Computed values

PBEsol ΔSCF on r²SCAN+rVV10 geometries run on (101) surface of α-cristobalite SiO2 with a single-silanol density of 4.9 nm⁻², Pd atom (in a molecule with no bond to the surface; bonded to 4 O) of intact adsorbed Pd(acac)2, surface coverage 0.61 nm⁻² (remark: its lab check passed, but had no case like this; its calibration, in a metal, may not carry over; less sure for a transition metal in a compound) finished: Pd 3d5/2 binding energy (referenced to the vacuum level of the adsorbate-free surface, calibrated to one measured line) = 343.59 eV
r²SCAN ΔSCF on r²SCAN+rVV10 geometries run on clean Pd(111), surface Pd atom (bonded to H and 9 Pd; level with the adsorbate-free surface's top heavy atom; one of 6 alike) beside reacted SiH3(NiPr2) (split into C6H14NSi (on Pd) and 3 × H (on Pd)), surface coverage 0.95 nm⁻² (remark: its lab check passed, but had no case like this; other products may be lower) finished: Pd 3d5/2 binding energy (referenced to the Fermi level, calibrated to one measured line) = 335.13 eV, Pd 3d5/2 core-level shift with respect to the substrate line = 0.04 eV, initial-state component of the Pd 3d5/2 binding energy shift with respect to the substrate line = -0.26 eV, ΔBE_final(Pd 3d5/2) vs. substrate peak = 0.30 eV